{"compound": "NaAlO2", "space_group": "Pna21", "method": "DFT-r2SCAN", "r2SCAN electronic dielectric constant": 2.49}
{"compound": "tetragonal AlP3O9", "space_group": "I-42d, tetragonal", "method": "DFT-r2SCAN", "r2SCAN electronic dielectric constant": 2.04}
{"compound": "TiOSe", "space_group": "Pmmn", "method": "DFT-r2SCAN", "r2SCAN electronic dielectric constant": 10.94}
{"compound": "KCaCl3", "space_group": "R-3", "method": "DFT-r2SCAN", "r2SCAN electronic dielectric constant": 2.40}